| formula | symmetry | system | theory | remark | surface formation energy [J m-2] |
|---|---|---|---|---|---|
| Ti3VC2N2 | C2/m | (010) surface, 4.5 Å film | mBEEF | doubtful: it includes the strain energy of another functional's geometry | 3.06 |